crystal; space group; method; incompressibility [GPa]
Na3BiMg2O6; C2/m; DFT-r2SCAN; 97
hexagonal LuAgSn; P-62m; DFT-r2SCAN; 84